HISS gives a neutral Te vacancy (site 2 of 2) in Pb7S2Se2Te3 (C2/m) (42-atom cell) (remark: doubtful) a calculated widest gap near the Fermi level of 0.547 eV.
HSE06 predicts that an As dopant on a Ge site (4-fold site) in monoclinic Ti2IrGe2 (C2/m, no. 12) (1 out of 12) has a density of states within about 0.4 eV of the Fermi level of 0.411 states/eV per atom.
PBEsol gives a Nb dopant on a Cu site in triclinic copper tungstate (P-1, no. 2) (1 out of 4) (remark: not the ground state) a lattice constant a of 4.676 Å, a lattice constant b of 4.942 Å, a lattice constant c of 5.774 Å, a mean distance from the doped site to its 4 nearest neighbours of 1.984 Å and a change in volume per atom of 0.546 %.
WC gives the (100) surface of tetragonal LaTi2Rh2 (I4/mmm, no. 139) (8.5 Å slab) a work function of 3.62 eV.
HSE06 predicts that the (100) surface of tetragonal BaMnFeAs2 (I-4m2, no. 119) (7.9 Å slab) (remark: doubtful) has a spin polarisation near the Fermi level of 20.46 %.
PBEsol predicts that the (010) surface of orthorhombic Zr4Co (Ibam, no. 72) (18.9 Å slab) has a work function of 3.55 eV.
HISS predicts that the (100) surface of BaAgVTe3 (P21/m) (7.8 Å film) (remark: doubtful: it includes the strain energy of another functional's geometry) has a surface energy of 0.45 J/m2.
HSEsol predicts that the (010) surface of orthorhombic Cd3HgS4 (Pmn2_1, no. 31) (14.3 Å slab) has a calculated band gap of 1.90 eV.
PBEsol predicts that a neutral missing Sr atom in monoclinic Sr2CaPt7Si2 (C2/m, no. 12) (36-atom cell, chemical potentials of the pure elements) (remark: doubtful) has a defect formation energy of 2.85 eV.
TM gives rhombohedral La2Sc3 (R-3m, no. 166) a calculated band gap of 0.00 eV.
DSH predicts that orthorhombic TeSeO4 (Ima2, no. 46) has a median energy of the optical transitions of 8.743 eV.
HISS predicts that a neutral missing In atom in cubic Ni6In2C (Fm-3m, no. 225) (supercell of 36 atoms) has a density of states within about 0.4 eV of the Fermi level of 0.323 states/eV per atom.
PBEsol gives orthorhombic MgCd2ZnTe2S2 (Cmm2, no. 35) an energy of formation of -0.63 eV/atom.
HSEsol+SOC predicts that the (001) surface of LaYBi (I4/mmm) (8.9 Å film) has a calculated band gap of 0.00 eV.
rVV10 predicts that Mg substituting for Zr in 1T-ZrTe2 (P-3m1) (1 in 9) (remark: doubtful) has a density of states within about 0.4 eV of the Fermi level of 0.336 states/eV per atom.
PBEsol gives a neutral Ni-on-Hf antisite in Hf3Zr3NiSb2 (P31m) (27-atom cell, from the pure elements) a defect formation energy of 1.13 eV.
PBEsol gives a neutral Te interstitial in hexagonal Y6AlTe2 (P-62m, no. 189) (supercell of 27 atoms) a density of states within about 0.4 eV of the Fermi level of 0.897 states/eV per atom.
MACE-MPA-0 (machine-learned potential) predicts that a neutral missing Se atom (next to 2 Ag and 1 Se) in orthorhombic CsAgSe4 (P2_12_12_1, no. 19) (24-atom cell, chemical potentials of the pure elements) has a defect formation energy of 0.50 eV.
MACE-MPA-0+D3(BJ) (machine-learned potential) predicts that Zn2GeSiAs4 (I-4) has a bulk modulus of 75 GPa.
HSE06 gives the (010) surface of CaO2 (C2/c) (5.3 Å film) an ionization energy of 3.86 eV.
HISS gives the (110) surface of TaNbW2 (Fm-3m) (9.1 Å film) (remark: doubtful: it includes the strain energy of another functional's geometry) a surface energy of 3.30 J/m2.
r²SCAN+D3(BJ) predicts that a P dopant on a Si site in orthorhombic copper metasilicate (CuSiO3) (Pmma, no. 51) (x_P = 12.5%) (remark: not the ground state) has a lattice constant a of 8.692 Å, a lattice constant b of 2.829 Å, a lattice constant c of 4.595 Å, a mean distance from the doped site to its 4 nearest neighbours of 1.548 Å and a change in volume per atom of 0.789 %.
PBEsol gives monoclinic AgCd2GaS2Se2 (Pm, no. 6) a calculated gap between filled and empty levels of 0.000 eV.
r2SCAN gives Cl substituting for B (next to 2 B) in Mo3NiB3 (Cmcm) (1 in 18) a density of states within about 0.4 eV of the Fermi level of 0.429 states/eV per atom.
r2SCAN predicts that the (100) surface of orthorhombic NaCa3Bi2H (Immm, no. 71) (9.2 Å slab) has a surface energy of 0.85 J/m2.
PBEsol predicts that the (10-10) surface of trigonal Fr2BiF6 (P-3m1, no. 164) (11.4 Å slab) has a work function of 5.16 eV.
PET-OMat-S (machine-learned potential) gives a Hf dopant on a Ta site (site 1 of 4) in triclinic Ta8Nb2C5 (P-1, no. 2) (1 out of 16) a substitution energy of -0.01 eV.
r2SCAN predicts that monoclinic Cs2Po5 (C2/m, no. 12) has a volume of 46.5 Å³/atom.
MS-PBEl predicts that a neutral missing Zr atom (next to 6 N) in trigonal Zr8In2C3N3 (P-3m1, no. 164) (48-atom cell, chemical potentials of the pure elements) (remark: doubtful: it includes the strain energy of another functional's geometry) has a defect formation energy of 3.62 eV.
WC predicts that the (001) surface of orthorhombic BaSr2Pd (Cmcm, no. 63) (10.4 Å slab) has a work function of 2.48 eV.
r2SCAN gives a Mg dopant on an Y site in tetragonal Y2BiO2 (I4/mmm, no. 139) (1 out of 10) a lattice constant a of 3.842 Å, a lattice constant c of 13.74 Å, a mean distance from the doped site to its 4 nearest neighbours of 2.015 Å and a change in volume per atom of 0.499 %.
SevenNet-0 (machine-learned potential) predicts that KNaNb2O6 (P4/mmm) has a volume of 13.1 Å³/atom.